| formula | symmetry | method | remark | polycrystalline longitudinal sound velocity [km/s] | polycrystalline shear wave velocity [km/s] | ΘD (elastic) [K] | measured |
|---|---|---|---|---|---|---|---|
| SnSi2N4 | P2_1/m, no. 11 | GFN1-xTB (tight binding) | doubtful: it relaxed to a cell whose proportions differ from the given one's by over 8% | 6.387 | 3.478 | 501.4 | - |
| PtCoSi | F-43m, no. 216 | MACE-MPA-0 (machine-learned potential) | - | 4.891 | 2.405 | 334.0 | - |
| AlSb | F-43m | optB88-vdW | - | 4.608 | 2.644 | 279.6 | longitudinal speed of sound 4.91 km/s, transverse speed of sound 2.84 km/s, Debye temperature 292 K (referred to 0 K) |
| Ga5AlCu2La2 | Amm2, no. 38 | DFT (PBEsol) | - | 4.744 | 2.720 | 338.9 | - |
| AlGa2B2P5 | Cm, no. 8 | DFT (PBEsol) | - | 7.675 | 4.579 | 595.0 | - |
| Nb22TiTa | C2/m, no. 12 | DFT (PBEsol) | - | 4.976 | 1.881 | 244.8 | - |
| Sc6Zn2CS | C2/m | DFT (PBEsol) | - | 5.950 | 3.317 | 416.3 | - |
| CaPo | Fm-3m, no. 225 | PET-MAD-S 1.6 (machine-learned potential) | - | 3.475 | 2.074 | 209.8 | - |
| BiTa3K4O12 | Im-3m, no. 229 | MACE-MPA-0 (machine-learned potential) | - | 6.481 | 3.841 | 529.9 | - |
| Ga3In3P2Sb2As2 | C2, no. 5 | MACE-MPA-0+D3(BJ) (machine-learned potential) | - | 4.256 | 2.216 | 247.3 | - |
| Si3GeC4 | Amm2 | GFN1-xTB (tight binding) | - | 9.587 | 5.441 | 784.4 | - |
| CoFe5 | P2/m, no. 10 | DFT (PBEsol) | - | 6.318 | 3.457 | 516.8 | - |